{"formula": "bare Cu(111) versus amorphous SiO2 with 4.1 OH per nm²", "case": "initial uptake of HfCl4 after the inhibitor 2,2,6,6-tetramethyl-3,5-heptanedione (enol) (100 Pa; a full layer wherever it stays), precursor at 10 Pa", "xc": "transition-state theory on rev-vdW-DF2//r2SCAN+rVV10 (no better than guessing on published processes)", "remark": "this method missed its lab check on sticking probabilities; first steps on ideal surfaces, not a film's selectivity; one patch of a glass that a learned potential made; the limits are for a further step that takes 1 s or no time; the slab has a lower form; this approach missed its lab check on selectivity; uptake on Cu(111) may be too high; uptake on SiO2 is rough", "lower limit of log_10[R_uptake(Cu(111))/R_uptake(SiO₂)] at 150 °C": -8.7, "lower limit of log_10[R_uptake(Cu(111))/R_uptake(SiO₂)] at 250 °C": -9.8, "lower limit of log_10[R_uptake(Cu(111))/R_uptake(SiO₂)] at 350 °C": -10.1, "upper bound for the uptake rate on Cu(111) relative to that on SiO₂, as log10, at 150 °C": 0.1, "upper bound for the uptake rate on Cu(111) relative to that on SiO₂, as log10, at 250 °C": 0.4, "upper bound for the uptake rate on Cu(111) relative to that on SiO₂, as log10, at 350 °C": 0.9}